Computed values

| compound | symmetry | method | bulk modulus [GPa] | lab value |
|---|---|---|---|---|
| In₂S₅ | C2/m, monoclinic | r2SCAN+rVV10 | 23 | - |
| Ti₂ON₂ | P1, triclinic | r2SCAN meta-GGA | 231 | - |
| monoclinic FeAsO₄ | P2₁/c, monoclinic | r2SCAN+U | 82 | - |
| double perovskite Sm₂CoMnO₆ | - | r2SCAN+U | 183 | - |
| Ta₂Fe₃Ga | P6₃/mmc, hexagonal | r2SCAN meta-GGA | 188 | - |
| Mn2SiO4 | R-3 | r2SCAN meta-GGA | 114 | Mn2SiO4 (Pnma): bulk modulus = 128.9 GPa (300 K, adiabatic, isotropic average) |
| AgCr(SO₄)₂ | C2/m, monoclinic | r2SCAN+U | 53 | - |
| rocksalt CaTe | Fm3̄m, cubic | r2SCAN+rVV10 | 42 | bulk modulus = 41.8 GPa (rocksalt) |
| Ba₂Ir₃O₈ | R3̄m, rhombohedral | r2SCAN meta-GGA | 123 | - |
| TaTe₂ | P6₃/mmc, hexagonal | DFT-LDA | 44 | - |
| Y₃Mg₂CrS₈ | R3̄m, rhombohedral | r2SCAN meta-GGA | 68 | - |
| Co6Si2B | P-62m | r2SCAN meta-GGA | 229 | - |
| ZrCo₂Si₂ | I4/mmm, tetragonal | DFT (PBEsol) | 201 | - |
| Sc₂ZnN | P6₃/mmc, hexagonal | r2SCAN meta-GGA | 106 | - |
| ZnSnF₄ | P1̄, triclinic | r2SCAN+rVV10 | 47 | - |
| NaAg3Al2 | P6/mmm | r2SCAN meta-GGA | 72 | - |